Simulation summary

HSE06-D3(BJ) on r2SCAN+rVV10 geometries predicts that a parallel bilayer of GaSe-type AlTe on InSe midway between AbbA BccB and AbbA CaaC stacking (sites lettered from the bottom, anions in capitals, strained to a common lattice) (remark: not checked against measurements; sensitive to the layer spacing, which this method didn't relax) has a total energy relative to the AbbA BccB-stacked bilayer of 29.49 meV per unit cell.
B3LYP-D4/C-PCM with no outer waters predicts that aqueous [Ag(C3H4N2)(H2O)2]⁺ (T-shaped, singlet, ligand bound by 1 ring N, protonated at ring N; ligand, in any protonation state: imidazole) has a maximum harmonic frequency ω_max of 3843 cm-1.
r2SCAN+rVV10 with spin–orbit coupling predicts that titanium ad-atom on a free-standing single sheet of hexagonal BN (remark: the electrons may not be bound; the conduction band edge is a weakly bound state; such values missed their lab check) has an E_c − ε(−1/0) of -0.15 eV.
transition-state theory on ωB97M-V//r2SCAN+rVV10 gives the reaction Ru(tmm)(CO)3 → Ru(tmm)(CO)2* + CO (Ru(tmm)(CO)3 = tricarbonyl(trimethylenemethane)ruthenium) at a full inhibitor layer of butylphosphonic acid (bound by BuPO3H2 + OH* → PC4H10O3* + H2O; 0.7 per nm²) on SiOCH, modeled as methylated amorphous SiO2 with 2.8 Si-CH3 and 1.4 OH per nm² (in-plane cell area 1.45 nm², pressure of the gas 10 Pa) (remark: not checked against measurements; one patch of a glass that a learned potential made; the slab may have a lower form; with estimated vibrations) a log10(net TOF / s⁻¹) at 150 °C, without competing reactions of -13.2, a log10(net TOF / s⁻¹) at 250 °C, without competing reactions of -10.8 and a log10(net TOF / s⁻¹) at 350 °C, without competing reactions of -9.1.
RPBE on r2SCAN geometries gives interstitial Rh in titanium disilicide (TiSi2) (space group Fddd) (remark: not checked against measurements) a Rh defect formation energy (reference: elemental bulk Rh) of 1.46 eV.
HSE06 predicts that interstitial O in wurtzite gallium nitride (space group P63mc) (charge -1, spin 1/2, about Cs symmetry, nucleus: O with 3 Ga at 1.80 to 2.11 Å, part of the defect, 2.1 Å from the atom with the most spin) (remark: this charge is never the stable one; the sign means little, as η is near 1) has a ¹⁷O C_Q of 2.62 MHz and an EFG asymmetry parameter η of 0.90.
r2SCAN+rVV10 predicts that one CO2 molecule in Si30C10O55H30 supercell representing OSG (SiCOH) with 1 terminal methyl per 3 Si (at the limiting aperture of a single model cell, centered 1.24 Å from the closest atom of the undeformed glass, with a nearest contact of 2.37 Å from diffusant C to network H) (remark: not checked against measurements; the glass is a bond-switching model; one of the path's saddles is unconfirmed, so the barrier may be too low) has an activation energy of permeability (peak of the lowest-barrier path across the glass, gas-phase reference) of 0.14 eV, a bottleneck energy of the easiest diffusion path through the glass, relative to the most stable site of 0.55 eV and a zero-point contribution to the permeation barrier of 0.03 eV.
rev-vdW-DF2 predicts that a single Ti adatom on bare Si(100), with buckled dimers (p(2×2)) (remark: the same calculation in r2SCAN+rVV10 missed its lab check on barriers; assumes that the spin changes freely along the path) has a lowest hopping diffusion barrier of 1.569 eV.